Computed values

Within r2SCAN+rVV10, a shorted capacitor of tetragonal (P42/nmc) ZrO2 (100) between Ir(110) electrodes (8 cation planes thick, clamped to the polar phase's lattice, pseudocubic indices, fourfold axis in the plane along the polar phase's long axis, fcc Ir strained to fit the film, abrupt single-domain model, at the narrower of its two interfaces) (remark: not checked against measurements; the film reconstructed here) is found to have a surface density of contacts between the film's O and the electrode's Ir of 7.5 per nm², a shortest contact distance between film O and electrode Ir atoms of 1.99 Å, an average O(film)–Ir(electrode) contact distance of 2.02 Å, a surface density of contacts between the film's Zr and the electrode's Ir of 18.8 per nm², a shortest contact distance between film Zr and electrode Ir atoms of 2.86 Å and an average Zr(film)–Ir(electrode) contact distance of 3.24 Å.